DFT results

crystal, symmetry, system, method, remark, ⁷⁵As isotropic hfcc [MHz], axial component T of the As-75 hyperfine tensor (A∥ = a_iso + 2T) [MHz]
zinc-blende gallium monoarsenide, F-43m, "N–S defect pair (NAs–SAs), charge 0, spin 1/2, about Cs symmetry, nucleus: As with 4 Ga at 2.44 to 2.55 Å, 2.55 Å from the atom with the most spin, mean of 2 alike", PBEsol on HSE06 geometries, this charge is never the stable one; probably depends on the cell's size; the isotropic part lacks core polarization; in a test radical the isotropic part was over 25% off the all-electron value, 111, 10.8